{"formula": "InAu2Bi", "sg": "No. 59", "case": "substitutional lead impurity at the indium site, substituted fraction x = 1/8", "xc": "r2SCAN+SOC", "density of states N(E) averaged over approximately EF ± 0.4 eV [states/eV per atom]": 0.372}
{"formula": "Ru2PtGa4", "sg": "No. 139", "xc": "GGA-PBEsol", "density of states N(E) averaged over approximately EF ± 0.4 eV [states/eV per atom]": 0.415}
{"formula": "Ta2Au", "sg": "No. 129", "xc": "optPBE-vdW", "density of states N(E) averaged over approximately EF ± 0.4 eV [states/eV per atom]": 0.713}
{"formula": "FePd6In", "sg": "No. 123", "xc": "GGA-PBEsol", "density of states N(E) averaged over approximately EF ± 0.4 eV [states/eV per atom]": 0.793, "near-EF spin polarization [%]": -15.03, "largest local magnetic moment (spin contribution) [μ_B]": 3.295}
{"formula": "Ca2Ir4ZnGa3", "sg": "No. 115", "case": "neutral iridium-on-zinc antisite defect, simulation box of 40 atoms", "xc": "r²SCAN", "density of states N(E) averaged over approximately EF ± 0.4 eV [states/eV per atom]": 0.445}
{"formula": "Pd3Tl2Se2", "sg": "No. 166", "case": "substitutional phosphorus impurity at the selenium site, substituted fraction x = 1/8", "xc": "GGA-PBEsol", "density of states N(E) averaged over approximately EF ± 0.4 eV [states/eV per atom]": 0.469}
{"formula": "PdAu9Ag2", "sg": "No. 123", "xc": "HSEsol", "density of states N(E) averaged over approximately EF ± 0.4 eV [states/eV per atom]": 0.243}
{"formula": "La2Ni2Ga", "sg": "No. 15", "case": "substitutional cadmium impurity at the gallium site, substituted fraction x = 1/6", "xc": "HSE", "density of states N(E) averaged over approximately EF ± 0.4 eV [states/eV per atom]": 0.531}